Computed values

Crystal, System, Functional, Remark, Result
gas-phase DEA reaction SnF₂Br + e⁻ → SnFBr⁻ + F, -, ωB97M-V//ωB97X-D3(BJ), not checked against measurements, thermochemical onset at 0 K 1.40 eV
"a-HfO₂ surface, F surface density 6.7 nm⁻²", "reaction Hf* + 4 F* + 3 HNMe2(g) → Hf vacancy + HfF(NMe2)3(g) + 3 HF(g) at a top Hf atom (originally bonded to 5 F and 1 O), in-plane supercell area: 1.19 nm2", HSE06-D3(BJ)//r2SCAN+rVV10, "r2SCAN+rVV10 missed its lab check on which materials etch; one patch of a glass that a learned potential made; the surface is metastable, as it has a lower form", energy of the overall reaction per atom removed 7.25 eV
non-crystalline InGaZnO₄, "Zn atom (bonded to 4 O; 2.49 Å from the defect) at interstitial H (charge -1; as a hydroxyl; nearest metals Zn at 2.3 Å, In at 2.4 Å, Zn at 2.4 Å, Zn at 2.5 Å and Zn at 2.8 Å)", r2SCAN, "not checked against measurements; a learned potential made the glass; it may ionize in a larger cell; metals trap two of the electrons, and in HSE06 such forms are almost never as stable as charge +1; includes a lasting rearrangement of the glass; without the cell's charged background, about 0.2 eV higher per unit of positive charge; with the core hole its sign may differ", initial-state Zn 1s core-level binding energy shift relative to the Zn average in the defect-free film 0.20 eV; initial-state zinc 1s core-electron binding energy minus that of the same atom without the defect 0.33 eV
"AlN(10-10), with one NH2 on each top Al and one H on each top N", "band of the torsion of CH3 bonded to N (mixed with the torsion of CH3 bonded to C; one mode per cell) at the reacting site after the step N-H* + Hf(NEtMe)4 → N-Hf(NEtMe)3* + HNEtMe, 0.9 nm² cell", PBEsol, "not checked against measurements; the product may have lower forms; less sure, as it couples to atoms that were held; rough, from few k-points", "integrated IR absorption intensity per cell, summed over both in-plane polarisations 5.9 km/mol"